Calculated properties

GaAl2As3 (Cmc21) by GGA-PBEsol => calculated min. direct gap 1.236 eV
trigonal CsCdTlCl6 (P312, No. 149), ε_biax = +1.5% in the (0001) plane by HSE => calculated min. direct gap 3.433 eV
YScAl2N4 (C2/m) by N12-SX => calculated min. direct gap 2.815 eV
trigonal Ge6S5Se (P-3m1, No. 164) by TASK => calculated min. direct gap 0.187 eV